Calculated properties

## PF4 in P1, on the lattice of AsF4
HSE06+BSE results
binding energy Eb of the lowest-energy direct exciton: 3.196 eV
spectral position of the lowest-energy bright exciton: 5.003 eV
BSE refractive index at 589 nm: 1.500

## C₁₀H₆Al₂F₄N₄ in C2/m
HSE06+BSE results
binding energy Eb of the lowest-energy direct exciton: 1.560 eV
spectral position of the lowest-energy bright exciton: 3.479 eV
BSE refractive index at 589 nm: 1.762

## FrAgSnCl₂F₄ in C2, -0.8% (001) biaxial strain
HSE06+BSE results
binding energy Eb of the lowest-energy direct exciton: 1.989 eV

## HfSiO₄ in Cmmm
HSE06+BSE results
binding energy Eb of the lowest-energy direct exciton: 0.492 eV
BSE refractive index at 589 nm: 2.018